Calculated properties

Formula & Case & Method & Minimum O–Si pair separation r$_{min}$ attained in the simulation box [Å] & Closest approach between any two silicon atoms in the cell [Å] \\
\hline
Si$_{2}$N$_{2}$O & PKA on the Si sublattice, sinoite-type, a > b > c, 3 N + 1 O coordinated site, 200 atoms, T = 0 K, PKA direction [-0.25 0.69 1], 46° off the closest bond, passing 0.5 Å from the O atom 3.3 Å ahead, one run with a 46.9 eV recoil & r²SCAN molecular dynamics & 1.22 & 1.75 \\